Simulation summary

(110) Ti₂Ag₅ surface (I4/mmm), 8.2 Å slab by WC -> work function 3.84 eV